First-principles data

Within RPBE, diffusion of the Al vacancy along the coincidence interface of RuAl(110) with Ta-terminated WC-type TaN(0001) (6:10 surface unit cells, twist angle 24.7°, in-plane strain in TaN of 1.6% and -0.5%) (remark: the same calculation in r2SCAN missed its lab check; an idealized interface; not relaxed in its magnetic state) is found to have an excess migration barrier over bulk for the easiest direction of 0.25 eV and a migration barrier in the easiest direction minus the bulk's, plus the segregation energy of -0.83 eV. diffusion of the Al vacancy along the coincidence interface of RuAl(110) with Ti(0001) (domain matching at 10:18 surface unit cells, 5.3° twist, Ti carrying strains of -2.2% and -4.2%) was studied in PBEsol (remark: the same calculation in r2SCAN missed its lab check; an idealized interface; metastable, as the host can rebuild around the defect; not relaxed in its magnetic state), where its excess migration barrier over bulk for the easiest direction equals -0.01 eV and its migration barrier in the easiest direction minus the bulk's, plus the segregation energy equals -0.86 eV. diffusion of the W self-interstitial along the coincidence interface of tetragonal WSi2(110) with N-terminated TiN(111) (4:9 surface unit cells, twist angle 0.2°, in-plane strain in TiN of 1.2% and 0.4%) was studied in PBEsol (remark: the same calculation in r2SCAN missed its lab check; an idealized interface; a path might leave an antisite behind), where its excess migration barrier over bulk for the easiest direction equals 1.02 eV and its migration barrier in the easiest direction minus the bulk's, plus the segregation energy equals -8.07 eV. Within r²SCAN, diffusion of the Al interstitial or interstitialcy along the Σ13 (510)[001] symmetric tilt grain boundary in diamond-cubic Si (q = +1) (remark: not checked against measurements; no finite-size charge correction; not relaxed in its magnetic state) is found to have an excess migration barrier over bulk for the easiest direction of 0.10 eV. Within rev-vdW-DF2, diffusion of the Si self-interstitial along the coincidence interface of Pnma NiSi(010) with two sheets of graphene (matched at 4:21 surface cells, rotated by 12.6°, graphene strained by 2.4% and 1%) (remark: the same calculation in r2SCAN missed its lab check; an idealized interface; the defect's lowest form includes an antisite, and might come apart) is found to have an excess migration barrier over bulk for the easiest direction of -0.62 eV and a migration barrier in the easiest direction minus the bulk's, plus the segregation energy of -3.35 eV. diffusion of the Si self-interstitial along the coincidence interface of Si-terminated CoSi2(111) with N-terminated WC-type TaN(0001) (7:12 surface unit cells, twist angle 10.9°, in-plane strain in TaN of -2.2% and -2.2%) was studied in PBEsol (remark: the same calculation in r2SCAN missed its lab check; an idealized interface; a path might leave an antisite behind; the defect's lowest form includes an antisite, and might come apart; a lower structure may exist; the clean interface may be only metastable), where its excess migration barrier over bulk for the easiest direction equals -0.71 eV and its migration barrier in the easiest direction minus the bulk's, plus the segregation energy equals -2.78 eV. Within RPBE, diffusion of the Si self-interstitial along the (111) twin boundary in MnP-type NiSi (remark: not checked against measurements; the defect's lowest form includes an antisite, and might come apart) is found to have an excess migration barrier over bulk for the easiest direction of 0.43 eV and a migration barrier in the easiest direction minus the bulk's, plus the segregation energy of -1.31 eV. Within rev-vdW-DF2, diffusion of the Sc self-interstitial along the coincidence interface of Al3Sc(111) with two sheets of graphene (commensurate 3:16 surface cells, θ = 30°, ε(graphene) = 1.8%, 1.8%) (remark: the same calculation in r2SCAN missed its lab check; an idealized interface; the defect's lowest form includes an antisite, and might come apart; a path might leave an antisite behind) is found to have an excess migration barrier over bulk for the easiest direction of 0.01 eV and a migration barrier in the easiest direction minus the bulk's, plus the segregation energy of -3.69 eV.